DD-PBE0 on HSE06 geometries predicts that Be on Si's site next to vanadium (V, which isn't a vacancy) on Si's site in 4H-SiC (space group P63mc) (4H polytype, charge -2, spin 1/2, on the hexagonal site of Si and the quasi-cubic site of Si, about Cs symmetry, nucleus: Si with 4 C at 1.85 to 1.89 Å, 2.96 Å from the atom with the most spin, mean of 2 alike) has a site spin magnetisation (Voronoi-cell integration) of 0.007 electrons.
PBEsol on HSE06 geometries gives Mg on Hf's site next to Sc on Hf's site in monoclinic HfO2 (space group P21/c) (charge 0, spin 1/2, about C1 symmetry, nucleus: Hf with 7 O at 2.05 to 2.31 Å, 3.12 Å from the atom with the most spin) a site spin magnetisation (Voronoi-cell integration) of -0.004 electrons.